{"formula": "Pt₅Pd", "sg": "Cmmm, no. 65", "case": "+4.5% shear strain between [001] and [100]", "xc": "r2SCAN meta-GGA", "mean nearest-neighbour (NN) spacing [Å]": 2.718, "shortest Pt–X distance (X in the first shell) [Å]": 2.718, "distance from Pt to its farthest first-shell neighbor [Å]": 2.843}
{"formula": "PtZn₂Ga", "sg": "P4/mmm, no. 123", "xc": "HISS", "theoretical energy band gap [eV]": 0.00}
{"formula": "KBaBO3", "sg": "C2/m", "xc": "GW (G0W0 from r2SCAN)", "theoretical energy band gap [eV]": 5.59}
{"formula": "SnGe₅Se₅Te", "sg": "P3m1, no. 156", "xc": "HSE06 hybrid DFT", "lowest optical-branch frequency at the BZ center (negative for an imaginary mode) [1/cm]": 32.05}